[r2SCAN+rVV10] single Pb adatom on the Ir(111) surface: d_min(adatom–Ir) at the saddle point of the lowest-energy hopping path = 2.72 Å, vertical distance above the clean surface's outermost atom at the saddle of the minimum-barrier hop = 2.35 Å, Bader charge in the transition state (TS) of the easiest hop = 0.65 e, absolute Hirshfeld spin moment of the adatom at the saddle point of the easiest hop = 0.00 μB